crystal & case & theory & remark & result \\
\hline
SiH3(NMe2) adsorbed on AlN(10-10), with one NH2 on each top Al and one H on each top N & non-dissociative adsorption, θ = 1.08 nm⁻² & r2SCAN+rVV10 & - & N-H(surf)···N hydrogen bond length (shortest, H···N) 2.32 Å; largest Si-H bond length change, adsorbed minus free molecule -0.014 Å; largest Si-N bond length change, adsorbed minus free molecule 0.010 Å \\
iPrOH adsorbed on GaN(0001), with OH on three in four of the top Ga atoms and H2O on the rest & non-dissociative adsorption, θ = 0.95 nm⁻² & r2SCAN+rVV10 & the slab has an unscreened polarization field; the surface is metastable, as it has a lower form & shortest hydrogen-to-acceptor distance, O-H···O, with the H from the adsorbate 1.58 Å; largest O-H bond length change, adsorbed minus free molecule 0.045 Å \\